First-principles data

* Ir2SbAsS2 (P21): HSE06 mean nearest-neighbour (NN) distance of antimony for a coordination number of 4 2.521 Å, mean nearest-neighbour (NN) distance of arsenic for a coordination number of 4 2.441 Å
* Ag$_{3}$SbO$_{4}$ (P$\bar{4}$3n): r2SCAN (remark: doubtful) mean nearest-neighbour (NN) distance of antimony for a coordination number of 4 1.905 Å